{"formula": "GeZrO₄(010) slab", "sg": "Cmmm, orthorhombic", "case": "d_slab = 6.7 Å", "xc": "r²SCAN", "mean nearest-neighbor separation [Å]": 1.904, "slab thickness between the outermost nuclei [Å]": 6.097, "shortest interatomic distance d_min [Å]": 1.828}
{"formula": "TaSeTe", "sg": "R3m, rhombohedral", "case": "ultrathin sheet, N = 2 layers", "xc": "PBE+D3(BJ)", "remark": "doubtful", "work function Φ [eV]": 5.1}